Simulation summary

| crystal | symmetry | system | functional | remark | result |
|---|---|---|---|---|---|
| rhombohedral Cu3Mg2Sb | R-3m | - | HISS | - | computed bandgap 0.00 eV |
| tetragonal Ga2Ru2LuB | P4/mmm | - | PBEsol+DMFT | - | long-time d-shell moment in the paramagnet (maximum over sites) 0.000 Bohr magnetons; max. instantaneous d moment 1.461 Bohr magnetons; m*/m_band 1.084 |
| hexagonal boron nitride | - | sheared by +3% between the [1-100] and [0001] axes | rVV10 | - | ΔE vs. the undeformed cell 0.125 meV/atom; stress in shear 0.144 GPa |
| monoclinic ordered Al0.875Ga0.125P0.375As0.5Sb0.125 | Pm | - | HSE06 | - | maximum zone-centre vibrational frequency of the computational cell 436.8 cm^-1; enthalpy of mixing ΔH_mix from the Pm end members Ga8P3As4Sb and Al8P3As4Sb 1.853 meV/atom |
| monoclinic BiAg5Ba2Se2S4 | C2/m | - | r2SCAN | - | harmonic average of the effective mass of holes over crystal directions 1.002 m₀; maximum zone-centre vibrational frequency of the computational cell 301.6 cm^-1; enthalpy of mixing ΔH_mix from the C2/m end members Ba2Ag5BiS6 and Ba2Ag5BiSe6 3.911 meV/atom |
| tetragonal ZrGe2CuN | P4/mmm | - | PET-OMAD-S (machine-learned potential) | doubtful: the cell is unstable against strain in DFT | elastic modulus C11 120.7 GPa; elastic modulus C12 71.83 GPa; elastic modulus C13 53.91 GPa; elastic modulus C33 376.6 GPa; elastic modulus C44 -21.49 GPa |
| Ti3O | R-3c | on the lattice of Zr3O | r2SCAN | - | computed bandgap 0.00 eV |
| trigonal Mn2MgP2 | P-3m1 | - | HSE06 | doubtful; without LO-TO splitting | highest-frequency Γ mode without LO–TO splitting 278 cm^-1 |